Within DFT-HSE06, the aluminum–fluorine complex (Al_Hf–F_i) in baddeleyite-type HfO2 (charge -1, spin 1/2, about C1 symmetry, nucleus: O with 1 O at 2.07 Å and 3 Hf at 2.08 to 2.16 Å, 2.07 Å from the atom with the most spin) (remark: this charge is never the stable one) is found to have a ¹⁷O A-tensor eigenvalue of smallest magnitude of 6.70 MHz, a ¹⁷O A-tensor eigenvalue of intermediate magnitude of 7.21 MHz, a largest-magnitude principal value of the ¹⁷O hyperfine tensor of -173 MHz and an A_iso^core(¹⁷O) of 51.7 MHz. Within DFT-HSE06, Mg on Si's site next to N on O's site in α-quartz SiO2 (P3221) (charge 0, spin 1/2, about C1 symmetry, nucleus: O with 2 Si at 1.60 to 1.62 Å, 2.76 Å from the atom with the most spin) is found to have a ¹⁷O A-tensor eigenvalue of smallest magnitude of -6.86 MHz, a ¹⁷O A-tensor eigenvalue of intermediate magnitude of -7.02 MHz, a largest-magnitude principal value of the ¹⁷O hyperfine tensor of -14.0 MHz and an A_iso^core(¹⁷O) of 1.54 MHz.